Compound	Symmetry	Theory	Result
Sr5Al2Bi	I4/mcm	r2SCAN meta-GGA	resistivity–mean free path product along the worst axis 85.7 ×10⁻¹⁶ Ω m²; current spin polarisation P 1 %
C13H13Cl3CuN4O2	P-1	r2SCAN+rVV10	formation energy from the elements -0.3 eV atom⁻¹